Computed values

ordered Cd<sub>0.5</sub>Zn<sub>0.5</sub>Se in P-4m2 ([001] axis strained uniaxially by -2%) was studied in Stillinger-Weber (force field), where its volume equals 24.9 Å³/atom. 2H-SnS<sub>2</sub> in P-3m1 was studied in PBEsol on HSE06 bands + spin-orbit coupling, where its electron mobility at 300 K (mean over directions) equals 76.19 cm²/(V s), its electron mobility at 300 K (in the basal plane) equals 81.08 cm²/(V s), its electron mobility at 300 K (along c) equals 66.42 cm²/(V s), its hole mobility at 300 K (mean over directions) equals 15.78 cm²/(V s), its hole mobility at 300 K (in the basal plane) equals 5.763 cm²/(V s) and its hole mobility at 300 K (along c) equals 35.83 cm²/(V s). In the lab, SnS2 (P-3m1) shows an electron mobility of 18 cm²/(V s) (Hall mobility, n-type) and an electron mobility of 50 cm²/(V s) (single crystal).